## Nb8Ge in Fmmm, (010) surface, 9.7 Å film
HISS results
calculated band gap: 0.00 eV